DFT results

## VWRhPt in Pmmm, Ni substituting for Pt, 1 in 8
MACE-MPA-0 (machine-learned potential) results
substitution energy: 0.87 eV

## AlB4P3As2 in R3m, Ge substituting for P (site 1 of 3), 1 in 12
AM05 results
remark: doubtful: it includes the strain energy of another functional's geometry
substitution energy: 1.26 eV

## Sr2SnO4 in Cmce, Re substituting for Sn, 1 in 4
optPBE-vdW results
remark: doubtful: it includes the strain energy of another functional's geometry
substitution energy: 1.41 eV

## Hf3Cu in P4/mmm, Zn substituting for Cu, 1 in 8
DFT-r2SCAN results
substitution energy: -0.07 eV

## Ti3IrPdIn3 in #174, manganese atom occupying a titanium lattice site (MnTi), sublattice concentration 1/9
DFT-r2SCAN results
substitution energy: 0.66 eV

## Ge2N2O in #8, tantalum atom occupying a germanium lattice site (TaGe), sublattice concentration 1/12
DFT-PBEsol results
remark: doubtful: it relaxed to a cell whose proportions differ from the given one's by over 8%
substitution energy: -0.52 eV

## YB4 in #127, zirconium atom occupying an yttrium lattice site (ZrY), sublattice concentration 1/8
DFT-PBEsol results
substitution energy: 0.95 eV

## Zr3NbTe8 in R-3m, Ta substituting for Nb, 1 in 4
HSE06+D3(BJ) results
substitution energy: 0.18 eV

## Pb8SSe3Te4 in R-3m, Sb substituting for Se, 1 in 6
DFT-HSE06 results
remark: doubtful: it includes the strain energy of another functional's geometry
substitution energy: 1.99 eV

## Ag2HgBr2I2 in C2, Zn substituting for Ag (site 1 of 2), 1 in 10
DFT (LDA) results
substitution energy: -0.15 eV

## W2IrCo in #123, copper atom occupying a cobalt lattice site (CuCo), sublattice concentration 1/8
r²SCAN+rVV10 results
substitution energy: 0.54 eV

## Si2GeSn in P2/m, Al substituting for Si (next to 1 Ge and 3 Si), 1 in 16
WC results
remark: doubtful: it includes the strain energy of another functional's geometry
substitution energy: -0.33 eV

## Sc4C3 in #220, antimony atom occupying a carbon lattice site (SbC), sublattice concentration 1/12
MACE-MPA-0 (machine-learned potential) results
substitution energy: 1.38 eV

## Mg2Cd4Se5Te in #1, iodine atom occupying a selenium lattice site (ISe) (site 5 of 5), sublattice concentration 1/20
DFT-PBEsol results
substitution energy: 0.77 eV

## Rh7Ni2 in #162, cobalt atom occupying a nickel lattice site (CoNi), sublattice concentration 1/6
MACE-MPA-0 (machine-learned potential) results
substitution energy: 0.04 eV

## Cu2PS4 in #121, selenium atom occupying a phosphorus lattice site (SeP), sublattice concentration 1/8
MS0 results
remark: doubtful: it includes the strain energy of another functional's geometry
substitution energy: 2.66 eV

## TiS3 in #11, aluminum atom occupying a titanium lattice site (AlTi), sublattice concentration 1/8
rVV10 results
substitution energy: 2.41 eV

## Sc3SiC in #221, germanium atom occupying a silicon lattice site (GeSi), sublattice concentration 1/7
GAM results
remark: doubtful: it includes the strain energy of another functional's geometry
substitution energy: -0.45 eV

## NaLi2AsO4 in Pmn21, Cl substituting for O (site 2 of 3), 1 in 16
MACE-MPA-0 (machine-learned potential) results
substitution energy: 2.40 eV

## SnPtSe4 in C2/m, Bi substituting for Se (next to 2 Pt and 1 Sn), 1 in 24
PET-OMAD-S+D3(BJ) (machine-learned potential) results
substitution energy: 0.66 eV

## MgRh4Zn2In in P4/mmm, Au substituting for Mg, 1 in 4
rMS-RPBEl results
remark: doubtful: it includes the strain energy of another functional's geometry
substitution energy: 1.41 eV

## WMo2Al in #131, manganese atom occupying a tungsten lattice site (MnW), sublattice concentration 1/8
DFT-r2SCAN results
remark: doubtful: a missing or small moment may come from starting with too little spin, or none
substitution energy: 0.71 eV

## Sn3Ge8Si3 in #8, indium atom occupying a germanium lattice site (InGe) (site 5 of 8), sublattice concentration 1/16
DFT-r2SCAN results
substitution energy: 0.31 eV

## Zr3AlC2 MAX phase, cadmium atom occupying a zirconium lattice site (CdZr) (6-fold site), sublattice concentration 1/18
PET-MAD-S 1.6 (machine-learned potential) results
substitution energy: 5.56 eV